Calculated properties

Task: estimate the TASK result for Ga6P4AsSb (P3m1, #156).
Answer: calculated E_gap 0.16 eV

Task: estimate the DD-r2SCANH result for SrBrCl (P4/mmm, #123) (2/2 SL).
Answer: calculated E_gap 6.71 eV

Task: estimate the DFT-r2SCAN result for NaSbSe3 (C2/m, #12) (same cell size and shape as NaPSe3).
Answer: calculated E_gap 0.93 eV

Q: What does LC-ωPBE give for KRbSe5 (Cm, #8)?
A: The calculated E_gap is 5.60 eV.